First-principles data

We ran M08-HX on spinel zinc gallate (Fd-3m) and found that its theoretical minimum direct band gap is 8.191 eV.